First-principles data

According to rev-vdW-DF2, adsorbed OH on Ni(111) (remark: this method missed its lab check) has an energy of formation from H2O(g) and H2(g) of -0.37 eV.

At the HISS level, Cl on O's site in amorphous InGaZnO4 of low density (5.53 g/cm³) (at an O site originally bonded to Ga at 1.86 Å, Zn at 1.94 Å, In at 2.32 Å, In at 2.40 Å, Fermi level at the conduction band minimum, against ½Cl2 and ½O2) (remark: a learned potential made the glass; not checked against measurements; one site in one model; a lower form of another sort isn't counted) shows a formation energy at charge +1 of 2.53 eV.